Relaxed structures from a DFT study of vanadium (V, which isn't a vacancy) on Si's site in Si2N2O (Cmc21)

They can include metastable forms and reference structures, such as a clean host or a free molecule. Learned potentials proposed many of the starting structures, and made any amorphous part.

A periodic cell (N64O32Si63V, charge +1), relaxed in HSE06:
160
Lattice="-4.4433 -8.2584 -9.7141 4.4433 8.2584 -9.7141 13.33 2.7528 0" pbc="T T T"
N 1.948 -0.678 -17.753
N 6.393 2.072 -17.756
N 11.379 2.075 -17.755
O 8.885 1.146 -17.245
O 13.331 3.901 -17.232
Si 1.575 0.83 -16.997
Si 7.314 0.831 -16.999
Si 10.455 0.826 -17.011
Si 11.758 3.587 -17.015
N 2.487 -2.074 -15.329
N 1.95 0.684 -15.322
N 6.946 0.682 -15.327
N 10.835 0.678 -15.333
N 2.496 3.434 -15.326
N 6.385 3.435 -15.33
N 11.376 3.44 -15.332
O 0 -1.135 -14.763
O 8.89 -1.144 -14.805
O 4.452 1.598 -14.836
O 8.87 4.353 -14.829
Si 1.587 -0.825 -14.568
Si 7.317 -0.826 -14.569
Si 10.462 -0.835 -14.574
Si 2.888 1.928 -14.582
Si 6.019 1.925 -14.578
Si 11.755 1.923 -14.612
Si 7.295 4.683 -14.577
Si 10.43 4.692 -14.631
N 2.494 -3.437 -12.9
N 6.394 -3.435 -12.898
N 1.98 -0.684 -12.899
N 6.939 -0.679 -12.898
N 10.84 -0.688 -12.897
N 2.55 2.078 -12.901
N 6.389 2.075 -12.904
N 11.342 2.061 -12.911
N 6.947 4.826 -12.901
N 10.784 4.868 -12.933
N 15.28 7.574 -12.895
O 0.001 -4.359 -12.38
O 4.451 -1.612 -12.377
O 8.881 1.152 -12.378
O 4.456 3.928 -12.378
O 13.409 3.914 -12.392
O 8.865 6.676 -12.361
Si -1.566 -4.691 -12.138
Si 1.574 -4.68 -12.141
Si 2.884 -1.941 -12.139
Si 6.023 -1.928 -12.142
Si 1.678 0.823 -12.141
Si 7.299 0.829 -12.144
Si 10.427 0.781 -12.122
Si 2.89 3.594 -12.139
Si 6.022 3.584 -12.145
V 11.743 3.604 -12.131
Si 7.288 6.338 -12.141
Si 10.43 6.392 -12.13
N -1.948 -4.831 -10.467
N 1.951 -4.83 -10.47
N 6.933 -4.827 -10.47
N 2.49 -2.08 -10.471
N 6.397 -2.073 -10.471
N 1.982 0.678 -10.468
N 6.938 0.682 -10.473
N 10.843 0.667 -10.464
N 2.502 3.433 -10.471
N 6.398 3.43 -10.475
N 6.921 6.186 -10.47
N 10.847 6.181 -10.475
N 11.38 8.933 -10.473
N 15.277 8.937 -10.469
N 11.338 3.416 -10.431
O 0.001 -6.659 -9.954
O 4.442 -3.897 -9.955
O 0.006 -1.11 -9.972
O 8.887 -1.142 -9.96
O 8.873 4.368 -9.959
O 13.334 7.101 -9.954
O 4.452 1.61 -9.948
O 4.438 7.114 -9.948
Si -1.57 -6.342 -9.711
Si 1.572 -6.336 -9.713
Si 2.87 -3.587 -9.711
Si 6.014 -3.581 -9.719
Si 1.591 -0.827 -9.714
Si 7.313 -0.826 -9.719
Si 10.457 -0.849 -9.702
Si 2.886 1.934 -9.704
Si 6.023 1.927 -9.712
Si 11.77 1.874 -9.677
Si 7.292 4.682 -9.713
Si 10.417 4.716 -9.678
Si 6.008 7.434 -9.71
Si 11.769 7.437 -9.707
Si 14.908 7.428 -9.715
Si 16.196 10.183 -9.715
N -1.949 -6.186 -8.04
N 2.492 -3.433 -8.041
N 6.391 -3.428 -8.045
N 1.945 -0.68 -8.043
N 6.939 -0.672 -8.049
N 10.835 -0.683 -8.037
N 2.492 2.075 -8.039
N 6.398 2.078 -8.043
N 11.385 2.062 -8.027
N 6.932 4.828 -8.041
N 10.835 4.829 -8.031
N 11.38 7.579 -8.041
N 15.281 7.577 -8.042
O -0.001 -4.357 -7.532
O 4.439 -1.602 -7.531
O 8.888 1.148 -7.528
O 4.443 3.898 -7.526
O 13.326 3.898 -7.535
O 8.886 6.648 -7.525
Si -1.57 -4.68 -7.283
Si 1.57 -4.678 -7.289
Si 2.867 -1.924 -7.287
Si 6.013 -1.913 -7.304
Si 1.571 0.83 -7.286
Si 7.314 0.834 -7.288
Si 10.451 0.819 -7.271
Si 2.872 3.581 -7.284
Si 6.015 3.582 -7.284
Si 11.759 3.58 -7.274
Si 7.311 6.335 -7.286
Si 10.458 6.344 -7.271
N 2.489 -2.067 -5.615
N 6.39 -2.061 -5.629
N 1.944 0.683 -5.615
N 6.939 0.684 -5.616
N 10.829 0.677 -5.604
N 2.499 3.433 -5.611
N 6.392 3.433 -5.613
N 11.375 3.432 -5.61
N 10.839 6.188 -5.607
O 8.885 -1.156 -5.088
O -0.006 -1.146 -5.107
O 4.444 1.603 -5.096
O 8.886 4.367 -5.1
Si 1.563 -0.824 -4.861
Si 7.315 -0.821 -4.865
Si 10.459 -0.833 -4.851
Si 2.872 1.921 -4.857
Si 6.015 1.926 -4.858
Si 11.754 1.923 -4.853
Si 7.313 4.676 -4.858
Si 10.457 4.678 -4.853
N 1.934 -0.679 -3.187
N 6.935 -0.674 -3.189
N 2.495 2.068 -3.184
N 6.393 2.072 -3.186
N 11.383 2.071 -3.182
O 8.89 1.142 -2.671
O 13.327 3.906 -2.664
Si 1.567 0.829 -2.427
Si 7.32 0.837 -2.428
Si 10.462 0.826 -2.427
Si 11.757 3.58 -2.427
N 1.948 0.679 -0.756

A periodic cell (N64O32Si63V, net moment 1 μB), relaxed in HSE06:
160
Lattice="-4.4433 -8.2584 -9.7141 4.4433 8.2584 -9.7141 13.33 2.7528 0" pbc="T T T"
N 1.948 -0.672 -17.756
N 6.414 2.077 -17.757
N 11.377 2.075 -17.759
O 8.892 1.138 -17.232
O 13.326 3.904 -17.233
Si 1.57 0.834 -17
Si 7.319 0.826 -16.998
Si 10.464 0.826 -16.998
Si 11.752 3.584 -17.002
N 2.488 -2.068 -15.325
N 1.949 0.681 -15.328
N 6.936 0.678 -15.326
N 10.839 0.676 -15.326
N 2.491 3.429 -15.324
N 6.399 3.433 -15.327
N 11.37 3.433 -15.33
O -0.007 -1.138 -14.82
O 8.888 -1.145 -14.8
O 4.444 1.61 -14.808
O 8.882 4.358 -14.803
Si 1.564 -0.824 -14.573
Si 7.314 -0.831 -14.57
Si 10.463 -0.831 -14.567
Si 2.87 1.922 -14.568
Si 6.017 1.928 -14.574
Si 11.752 1.927 -14.573
Si 7.311 4.681 -14.566
Si 10.454 4.675 -14.562
N 2.506 -3.44 -12.897
N 6.383 -3.447 -12.929
N 1.925 -0.685 -12.897
N 6.929 -0.686 -12.895
N 10.846 -0.688 -12.894
N 2.489 2.067 -12.898
N 6.402 2.084 -12.908
N 11.376 2.072 -12.9
N 6.93 4.834 -12.896
N 10.829 4.822 -12.892
N 15.28 7.574 -12.902
O 0.018 -4.358 -12.464
O 4.417 -1.592 -12.459
O 8.891 1.125 -12.371
O 4.44 3.891 -12.386
O 13.323 3.904 -12.376
O 8.885 6.654 -12.382
Si -1.539 -4.683 -12.16
Si 1.575 -4.682 -12.151
Si 2.86 -1.926 -12.154
Si 5.975 -1.944 -12.188
Si 7.309 0.835 -12.151
Si 1.565 0.827 -12.142
Si 10.468 0.818 -12.141
Si 2.867 3.576 -12.145
Si 6.014 3.587 -12.141
Si 11.751 3.579 -12.141
Si 7.312 6.342 -12.141
Si 10.458 6.334 -12.141
N -1.807 -4.825 -10.471
N 1.898 -4.824 -10.468
N 6.914 -4.836 -10.479
N 2.509 -2.076 -10.474
N 6.255 -2.142 -10.52
N 1.953 0.679 -10.473
N 6.908 0.728 -10.487
N 10.866 0.674 -10.473
N 2.488 3.432 -10.474
N 11.375 3.432 -10.47
N 6.377 3.457 -10.464
N 6.938 6.2 -10.468
N 10.836 6.188 -10.47
N 11.404 8.941 -10.47
N 15.283 8.933 -10.474
O 9.05 -1.312 -9.957
O 0.012 -1.142 -9.956
O 8.881 4.367 -9.952
O 4.442 7.125 -9.955
O 0.022 -6.738 -9.92
O 4.393 -4.002 -9.91
O 4.434 1.619 -9.936
O 13.333 7.104 -9.947
Si -1.538 -6.351 -9.71
Si 1.58 -6.347 -9.711
Si 2.838 -3.594 -9.71
Si 5.955 -3.624 -9.715
V 7.364 -0.897 -9.735
Si 1.585 -0.828 -9.716
Si 10.581 -0.85 -9.718
Si 2.861 1.929 -9.712
Si 11.769 1.93 -9.716
Si 6 1.951 -9.703
Si 7.309 4.692 -9.71
Si 10.455 4.68 -9.715
Si 6.015 7.443 -9.714
Si 11.762 7.43 -9.714
Si 14.904 7.429 -9.714
Si 16.197 10.182 -9.717
N 6.389 -3.429 -8.053
N -1.949 -6.184 -8.045
N 2.47 -3.422 -8.041
N 1.955 -0.675 -8.044
N 6.941 -0.668 -7.96
N 10.89 -0.67 -8.041
N 2.485 2.078 -8.042
N 6.401 2.087 -8.034
N 11.387 2.075 -8.048
N 6.932 4.836 -8.038
N 10.835 4.828 -8.045
N 11.38 7.58 -8.044
N 15.285 7.58 -8.044
O 0.009 -4.385 -7.514
O 4.439 -1.615 -7.521
O 8.9 1.141 -7.528
O 4.442 3.899 -7.522
O 13.33 3.901 -7.527
O 8.885 6.656 -7.521
Si -1.561 -4.686 -7.276
Si 1.582 -4.682 -7.282
Si 2.864 -1.923 -7.283
Si 6.008 -1.932 -7.269
Si 1.572 0.83 -7.286
Si 10.475 0.827 -7.29
Si 7.324 0.852 -7.262
Si 2.869 3.582 -7.284
Si 6.015 3.591 -7.278
Si 11.758 3.582 -7.293
Si 7.311 6.342 -7.282
Si 10.459 6.337 -7.289
N 2.492 -2.071 -5.611
N 6.384 -2.076 -5.597
N 1.951 0.68 -5.615
N 6.954 0.701 -5.588
N 10.84 0.676 -5.616
N 2.492 3.431 -5.614
N 6.388 3.44 -5.607
N 11.378 3.425 -5.626
N 10.842 6.184 -5.62
O 0.001 -1.143 -5.101
O 8.884 -1.147 -5.1
O 4.446 1.606 -5.092
O 8.883 4.363 -5.123
Si 1.573 -0.825 -4.856
Si 7.312 -0.825 -4.855
Si 10.457 -0.83 -4.859
Si 2.872 1.923 -4.859
Si 11.758 1.922 -4.862
Si 7.315 4.682 -4.859
Si 10.457 4.669 -4.881
Si 6.016 1.932 -4.846
N 1.945 -0.674 -3.183
N 6.94 -0.683 -3.181
N 2.493 2.071 -3.187
N 6.399 2.069 -3.176
N 11.385 2.068 -3.19
O 8.894 1.144 -2.677
O 13.322 3.904 -2.66
Si 1.566 0.834 -2.427
Si 7.324 0.824 -2.429
Si 10.465 0.824 -2.432
Si 11.746 3.58 -2.434
N 1.948 0.693 -0.756

A periodic cell (N64O32Si63V, charge -1, net moment 2 μB), relaxed in HSE06:
160
Lattice="-4.4433 -8.2584 -9.7141 4.4433 8.2584 -9.7141 13.33 2.7528 0" pbc="T T T"
N 6.41 2.077 -17.756
N 11.374 2.08 -17.757
N 1.936 -0.675 -17.75
O 8.899 1.131 -17.266
O 13.326 3.903 -17.213
Si 1.569 0.832 -16.983
Si 7.33 0.825 -17.008
Si 10.471 0.817 -17.007
Si 11.747 3.585 -16.983
N 2.481 -2.067 -15.323
N 1.984 0.692 -15.32
N 6.982 0.692 -15.329
N 10.852 0.656 -15.349
N 2.514 3.429 -15.322
N 11.352 3.438 -15.321
N 6.383 3.453 -15.329
O 8.858 4.378 -14.968
O 0.003 -1.103 -14.852
O 4.497 1.592 -14.912
O 8.891 -1.163 -14.82
Si 1.568 -0.808 -14.566
Si 7.326 -0.823 -14.572
Si 10.463 -0.835 -14.568
Si 2.944 1.924 -14.585
Si 6.048 1.934 -14.588
Si 11.744 1.918 -14.561
Si 7.32 4.699 -14.598
Si 10.41 4.705 -14.599
N 10.63 4.925 -12.956
N 2.483 -3.429 -12.898
N 6.391 -3.431 -12.902
N 1.982 -0.67 -12.904
N 6.935 -0.673 -12.903
N 10.803 -0.728 -12.889
N 11.403 1.972 -12.924
N 2.746 2.061 -12.89
N 6.402 2.086 -12.909
N 7.012 4.84 -12.908
N 15.306 7.558 -12.891
O 13.589 4.158 -12.511
O -0.008 -4.376 -12.38
O 4.448 -1.616 -12.379
O 8.894 1.128 -12.367
O 4.513 4.014 -12.354
O 8.835 6.836 -12.286
Si 1.715 0.876 -12.169
V 11.877 3.7 -12.157
Si -1.583 -4.695 -12.14
Si 1.567 -4.676 -12.142
Si 2.873 -1.925 -12.144
Si 6.021 -1.922 -12.147
Si 7.325 0.834 -12.147
Si 10.482 0.814 -12.142
Si 2.957 3.597 -12.141
Si 6.07 3.606 -12.148
Si 7.299 6.365 -12.133
Si 10.393 6.378 -12.146
N -1.95 -4.842 -10.465
N 1.947 -4.826 -10.47
N 6.917 -4.827 -10.478
N 2.491 -2.073 -10.475
N 6.396 -2.071 -10.476
N 2.009 0.674 -10.48
N 6.942 0.68 -10.478
N 10.846 0.659 -10.456
N 2.527 3.434 -10.478
N 6.431 3.43 -10.476
N 6.886 6.181 -10.472
N 10.842 6.187 -10.478
N 11.393 8.942 -10.471
N 15.284 8.934 -10.473
N 11.364 3.42 -10.317
O 4.437 -3.891 -9.952
O 0.003 -1.143 -9.952
O 0.006 -6.659 -9.939
O 8.888 -1.161 -9.946
O 4.469 1.624 -9.932
O 8.877 4.42 -9.937
O 4.427 7.134 -9.949
O 13.34 7.108 -9.947
Si -1.57 -6.344 -9.71
Si 1.581 -6.337 -9.713
Si 2.863 -3.575 -9.716
Si 6.012 -3.576 -9.717
Si 1.571 -0.818 -9.729
Si 7.319 -0.826 -9.722
Si 10.463 -0.836 -9.709
Si 2.893 1.927 -9.709
Si 6.043 1.933 -9.715
Si 11.749 1.921 -9.685
Si 7.31 4.695 -9.707
Si 10.463 4.677 -9.692
Si 5.999 7.435 -9.706
Si 11.76 7.421 -9.721
Si 14.915 7.42 -9.724
Si 16.184 10.19 -9.712
N 6.398 -3.427 -8.052
N 1.943 -0.67 -8.051
N 6.929 -0.666 -8.058
N 15.297 7.572 -8.055
N -1.952 -6.194 -8.04
N 2.481 -3.424 -8.047
N 10.828 -0.7 -8.03
N 11.415 2.031 -7.987
N 2.491 2.073 -8.044
N 6.418 2.084 -8.043
N 6.928 4.838 -8.035
N 10.805 4.834 -8.003
N 11.376 7.579 -8.044
O -0.001 -4.371 -7.538
O 4.435 -1.602 -7.549
O 8.896 1.133 -7.523
O 4.448 3.884 -7.523
O 13.319 3.914 -7.512
O 8.875 6.679 -7.508
Si -1.572 -4.687 -7.284
Si 1.573 -4.675 -7.289
Si 2.862 -1.913 -7.296
Si 6.012 -1.914 -7.307
Si 1.56 0.833 -7.29
Si 7.323 0.829 -7.287
Si 10.466 0.808 -7.267
Si 2.873 3.577 -7.284
Si 6.023 3.583 -7.283
Si 11.743 3.576 -7.287
Si 7.304 6.344 -7.277
Si 10.447 6.344 -7.274
N 6.394 -2.054 -5.651
N 2.476 -2.053 -5.625
N 1.944 0.683 -5.618
N 6.948 0.684 -5.616
N 10.821 0.666 -5.591
N 2.498 3.424 -5.613
N 6.394 3.435 -5.611
N 11.366 3.436 -5.608
N 10.826 6.204 -5.601
O 8.887 -1.159 -5.074
O -0.019 -1.14 -5.12
O 4.45 1.602 -5.093
O 8.879 4.374 -5.09
Si 1.549 -0.821 -4.865
Si 7.308 -0.834 -4.856
Si 2.874 1.917 -4.857
Si 6.024 1.923 -4.856
Si 11.741 1.925 -4.861
Si 7.304 4.687 -4.855
Si 10.454 4.687 -4.859
Si 10.462 -0.848 -4.842
N 1.894 -0.688 -3.188
N 6.917 -0.658 -3.191
N 2.5 2.049 -3.184
N 6.406 2.082 -3.186
N 11.383 2.068 -3.184
O 8.898 1.128 -2.674
O 13.32 3.916 -2.653
Si 1.56 0.824 -2.427
Si 7.32 0.83 -2.432
Si 10.471 0.813 -2.431
Si 11.749 3.58 -2.431
N 1.95 0.674 -0.757

A periodic cell (N64O32Si63V, charge +1), relaxed in DD-r2SCAN (31.1% exact exchange):
160
Lattice="-4.4162 -8.2106 -9.6588 4.4162 8.2106 -9.6588 13.2486 2.7369 0" pbc="T T T"
N 6.348 2.058 -17.653
N 11.314 2.061 -17.651
N 1.931 -0.676 -17.65
O 8.831 1.141 -17.15
O 13.249 3.881 -17.136
Si 1.564 0.825 -16.899
Si 7.27 0.827 -16.902
Si 10.39 0.821 -16.913
Si 11.687 3.567 -16.917
N 2.477 -2.06 -15.24
N 1.933 0.682 -15.232
N 6.909 0.68 -15.237
N 10.763 0.676 -15.243
N 2.487 3.415 -15.237
N 6.34 3.417 -15.24
N 11.313 3.422 -15.241
O 4.425 1.585 -14.756
O 0 -1.132 -14.685
O 8.835 -1.141 -14.724
O 8.815 4.325 -14.749
Si 1.576 -0.821 -14.484
Si 7.273 -0.822 -14.485
Si 10.396 -0.832 -14.49
Si 2.871 1.915 -14.498
Si 5.981 1.913 -14.494
Si 11.685 1.91 -14.528
Si 7.252 4.655 -14.494
Si 10.365 4.662 -14.547
N 10.709 4.836 -12.855
N 2.484 -3.42 -12.824
N 6.349 -3.417 -12.822
N 1.96 -0.682 -12.823
N 6.902 -0.678 -12.822
N 10.768 -0.686 -12.821
N 11.282 2.046 -12.834
N 2.541 2.063 -12.825
N 6.344 2.061 -12.828
N 6.911 4.796 -12.825
N 15.182 7.527 -12.819
O 0.001 -4.332 -12.312
O 4.423 -1.6 -12.31
O 8.827 1.148 -12.311
O 4.429 3.909 -12.31
O 13.328 3.903 -12.329
O 8.81 6.642 -12.293
Si -1.556 -4.664 -12.068
Si 1.563 -4.653 -12.072
Si 2.866 -1.929 -12.07
Si 5.985 -1.917 -12.072
Si 1.664 0.82 -12.072
Si 7.255 0.825 -12.074
Si 10.362 0.777 -12.052
Si 2.874 3.574 -12.069
Si 5.984 3.564 -12.075
V 11.673 3.584 -12.064
Si 7.244 6.302 -12.071
Si 10.364 6.356 -12.06
N -1.931 -4.802 -10.405
N 1.933 -4.8 -10.409
N 6.896 -4.797 -10.408
N 2.48 -2.066 -10.41
N 6.352 -2.059 -10.409
N 1.963 0.677 -10.406
N 6.901 0.68 -10.411
N 10.77 0.664 -10.402
N 2.492 3.415 -10.409
N 6.353 3.412 -10.413
N 11.275 3.399 -10.372
N 10.775 6.148 -10.412
N 6.883 6.151 -10.408
N 11.316 8.884 -10.411
N 15.178 8.887 -10.407
O 0.001 -6.623 -9.9
O 4.414 -3.877 -9.901
O 0.005 -1.107 -9.919
O 8.832 -1.139 -9.906
O 4.424 1.598 -9.894
O 8.819 4.34 -9.905
O 4.411 7.071 -9.894
O 13.253 7.057 -9.9
Si -1.56 -6.306 -9.655
Si 1.561 -6.3 -9.657
Si 2.853 -3.567 -9.655
Si 5.976 -3.561 -9.662
Si 1.58 -0.822 -9.659
Si 7.269 -0.822 -9.663
Si 5.985 1.914 -9.656
Si 7.248 4.654 -9.657
Si 5.97 7.39 -9.654
Si 11.698 7.393 -9.651
Si 14.816 7.384 -9.659
Si 16.098 10.123 -9.659
Si 10.391 -0.846 -9.646
Si 2.868 1.921 -9.648
Si 11.698 1.862 -9.623
Si 10.352 4.688 -9.623
N -1.932 -6.153 -7.992
N 2.482 -3.415 -7.993
N 6.346 -3.41 -7.996
N 1.927 -0.678 -7.995
N 6.901 -0.671 -8
N 10.763 -0.681 -7.989
N 11.319 2.049 -7.98
N 2.481 2.06 -7.991
N 6.353 2.064 -7.995
N 6.895 4.798 -7.993
N 10.763 4.799 -7.984
N 11.315 7.532 -7.993
N 15.182 7.531 -7.994
O -0.002 -4.329 -7.492
O 4.412 -1.591 -7.49
O 8.833 1.144 -7.488
O 4.416 3.878 -7.486
O 13.244 3.877 -7.496
O 8.832 6.611 -7.486
Si 5.975 -1.901 -7.261
Si -1.559 -4.653 -7.241
Si 1.559 -4.65 -7.247
Si 2.85 -1.913 -7.245
Si 1.56 0.825 -7.244
Si 7.27 0.829 -7.246
Si 10.386 0.815 -7.23
Si 2.855 3.561 -7.242
Si 5.977 3.561 -7.242
Si 11.687 3.559 -7.233
Si 7.267 6.298 -7.243
Si 10.393 6.308 -7.23
N 2.479 -2.054 -5.581
N 6.345 -2.049 -5.593
N 1.927 0.681 -5.581
N 6.902 0.681 -5.582
N 10.757 0.675 -5.571
N 2.488 3.415 -5.577
N 6.347 3.415 -5.579
N 11.311 3.413 -5.577
N 10.767 6.154 -5.573
O 8.83 -1.152 -5.062
O -0.007 -1.142 -5.081
O 4.416 1.591 -5.07
O 8.831 4.338 -5.074
Si 1.552 -0.82 -4.832
Si 7.271 -0.817 -4.837
Si 10.394 -0.829 -4.823
Si 2.855 1.909 -4.829
Si 5.977 1.914 -4.83
Si 11.682 1.911 -4.825
Si 7.269 4.648 -4.83
Si 10.392 4.65 -4.824
N 1.915 -0.678 -3.167
N 6.897 -0.674 -3.169
N 2.484 2.054 -3.164
N 6.348 2.057 -3.165
N 11.318 2.056 -3.161
O 8.836 1.137 -2.659
O 13.245 3.886 -2.651
Si 1.556 0.824 -2.412
Si 7.276 0.832 -2.414
Si 10.398 0.822 -2.413
Si 11.685 3.56 -2.412
N 1.931 0.676 -0.749

A periodic cell (N64O32Si63V, net moment 1 μB), relaxed in DD-r2SCAN (31.1% exact exchange):
160
Lattice="-4.4162 -8.2106 -9.6588 4.4162 8.2106 -9.6588 13.2486 2.7369 0" pbc="T T T"
N 1.93 -0.669 -17.652
N 6.37 2.064 -17.653
N 11.312 2.063 -17.655
O 8.837 1.135 -17.137
O 13.244 3.885 -17.137
Si 1.559 0.832 -16.902
Si 7.275 0.822 -16.899
Si 10.399 0.823 -16.901
Si 11.681 3.565 -16.905
N 2.477 -2.053 -15.235
N 1.931 0.68 -15.238
N 6.898 0.677 -15.236
N 10.766 0.675 -15.236
N 2.48 3.411 -15.234
N 6.354 3.416 -15.236
N 11.305 3.417 -15.24
O -0.008 -1.133 -14.739
O 8.834 -1.14 -14.717
O 4.416 1.599 -14.726
O 8.826 4.331 -14.721
Si 1.553 -0.819 -14.489
Si 7.27 -0.826 -14.486
Si 10.398 -0.826 -14.483
Si 2.852 1.911 -14.485
Si 5.979 1.917 -14.49
Si 11.68 1.916 -14.489
Si 10.388 4.648 -14.478
Si 7.266 4.654 -14.482
N 6.337 -3.428 -12.852
N 2.495 -3.422 -12.821
N 1.905 -0.682 -12.821
N 6.891 -0.683 -12.818
N 10.775 -0.685 -12.818
N 2.479 2.054 -12.822
N 6.357 2.071 -12.831
N 11.312 2.059 -12.824
N 6.893 4.805 -12.82
N 10.756 4.793 -12.815
N 15.181 7.529 -12.826
O 0.018 -4.33 -12.399
O 4.388 -1.578 -12.395
O 8.836 1.122 -12.307
O 4.412 3.872 -12.319
O 13.241 3.886 -12.307
O 8.83 6.62 -12.314
Si -1.528 -4.655 -12.09
Si 1.563 -4.653 -12.081
Si 2.842 -1.913 -12.084
Si 5.934 -1.93 -12.119
Si 1.553 0.824 -12.072
Si 7.266 0.832 -12.082
Si 10.402 0.815 -12.071
Si 2.85 3.557 -12.075
Si 5.976 3.568 -12.071
Si 11.68 3.561 -12.071
Si 7.267 6.307 -12.071
Si 10.392 6.3 -12.071
N 6.203 -2.125 -10.458
N -1.786 -4.793 -10.408
N 1.879 -4.794 -10.406
N 6.875 -4.804 -10.417
N 2.499 -2.062 -10.412
N 1.936 0.678 -10.411
N 6.876 0.727 -10.424
N 10.793 0.672 -10.411
N 2.479 3.415 -10.412
N 6.332 3.44 -10.402
N 11.31 3.415 -10.408
N 6.9 6.168 -10.406
N 10.764 6.155 -10.407
N 11.341 8.893 -10.407
N 15.184 8.884 -10.412
O 0.022 -6.703 -9.864
O 4.364 -3.984 -9.855
O 8.998 -1.313 -9.909
O 0.011 -1.137 -9.902
O 4.408 1.607 -9.882
O 8.826 4.341 -9.898
O 4.414 7.084 -9.901
O 13.251 7.06 -9.893
Si -1.527 -6.314 -9.654
Si 1.569 -6.311 -9.654
Si 2.82 -3.574 -9.654
Si 5.915 -3.604 -9.659
V 7.321 -0.895 -9.679
Si 1.574 -0.823 -9.66
Si 10.516 -0.846 -9.663
Si 2.845 1.917 -9.656
Si 11.697 1.919 -9.66
Si 7.264 4.666 -9.654
Si 10.39 4.653 -9.659
Si 5.976 7.401 -9.658
Si 11.691 7.387 -9.658
Si 14.812 7.386 -9.658
Si 16.098 10.124 -9.661
Si 5.964 1.94 -9.646
N -1.933 -6.149 -7.997
N 2.459 -3.404 -7.993
N 6.345 -3.409 -8.005
N 1.937 -0.672 -7.996
N 10.817 -0.667 -7.993
N 2.476 2.064 -7.993
N 6.357 2.074 -7.985
N 11.322 2.062 -8
N 6.894 4.807 -7.99
N 10.763 4.799 -7.996
N 11.315 7.535 -7.996
N 15.186 7.535 -7.995
N 6.903 -0.666 -7.91
O 0.008 -4.356 -7.473
O 4.41 -1.603 -7.48
O 8.845 1.138 -7.487
O 4.414 3.88 -7.482
O 13.248 3.882 -7.487
O 8.83 6.621 -7.48
Si 11.687 3.563 -7.251
Si -1.552 -4.657 -7.233
Si 1.57 -4.654 -7.239
Si 2.846 -1.911 -7.24
Si 5.969 -1.919 -7.225
Si 1.561 0.827 -7.244
Si 7.28 0.849 -7.219
Si 10.409 0.824 -7.248
Si 2.852 3.563 -7.242
Si 5.977 3.572 -7.235
Si 7.267 6.308 -7.24
Si 10.393 6.302 -7.247
N 2.481 -2.056 -5.576
N 6.339 -2.061 -5.562
N 1.933 0.679 -5.581
N 6.916 0.699 -5.554
N 10.768 0.675 -5.581
N 2.482 3.414 -5.579
N 6.343 3.423 -5.572
N 11.313 3.408 -5.591
N 10.77 6.151 -5.585
O 0.001 -1.138 -5.074
O 8.83 -1.142 -5.073
O 4.418 1.595 -5.065
O 8.828 4.337 -5.097
Si 10.392 4.643 -4.852
Si 1.561 -0.82 -4.827
Si 7.268 -0.82 -4.826
Si 10.392 -0.825 -4.83
Si 2.854 1.912 -4.83
Si 5.978 1.921 -4.817
Si 11.686 1.911 -4.833
Si 7.27 4.656 -4.83
N 1.927 -0.671 -3.162
N 6.903 -0.68 -3.16
N 2.482 2.058 -3.166
N 6.354 2.055 -3.156
N 11.32 2.055 -3.169
O 8.839 1.14 -2.664
O 13.239 3.885 -2.647
Si 1.555 0.832 -2.412
Si 7.28 0.821 -2.414
Si 10.4 0.821 -2.418
Si 11.674 3.561 -2.42
N 1.93 0.693 -0.749
